Computed values

When Th3C2N in P-3m1, no. 164 is calculated with isotropic Eliashberg theory in PBEsol, the T_c (isotropic Migdal–Eliashberg) is 10.4 K.

We ran r2SCAN+rVV10 on OsPb2H6 in Fm-3m and found that its theoretical density is 9.58 g/cc, its energy above the lowest-energy combination of other phases is 116 meV atom⁻¹ and its E_coh is 3.09 eV per atom.

When Li3CoN2 in P-4m2 is calculated with r2SCAN, the calculated band gap is 0.0 eV.

We ran r2SCAN+rVV10 on RbPdBi intermetallic in P213, no. 198 and found that its formation energy per atom is -0.3 eV per atom.

We ran r2SCAN, of the electrons alone, at long wavelengths on K4CdSb2 in R-3m and found that its optical birefringence is 0.460 and its n is 2.205.

We ran PBEsol on Li2HgAl intermetallic in P4/mmm, no. 123 and found that its theoretical density is 6.28 g/cc and its DOS at the Fermi level is 0.29 per eV per atom.

We ran r2SCAN+D4, averaged at 300 K on silicon diiodide in R-3m, no. 166 and found that its avg. m_h* is 1.07 m_0.

When double perovskite Ba2ScTaO6 in Fm-3m is calculated with HSE06+D3, the volume is 14 Å³/atom.

When demicheleite-(Br) (bismuth sulfobromide) in Pnma, no. 62 is calculated with r2SCAN+rVV10 with independent particles and r2SCAN+rVV10's gap, the high-frequency dielectric constant ε_∞ in the independent-particle approximation is 8.49 and the polarization anisotropy of the absorption onset is 0.29 eV.

When Rh5CdZnIn37 intermetallic in P4, no. 75 is calculated with r2SCAN, the volume is 24 Å³/atom.

When MgGeAs2 in I-42d is calculated with the learned potential PET-MAD, at its own relaxed structure and not DFT's, the equilibrium volume predicted by a machine-learned interatomic potential is 24.80 Å³/atom, the ΔE_f (MLIP-only relaxation) is -0.344 eV per atom and the energy above the hull after geometry optimization with a machine-learning force field alone is 16 meV atom⁻¹.

We ran r2SCAN on Hf3SiO8 in Cm, no. 8 and found that its formation energy per atom is -3.6 eV per atom.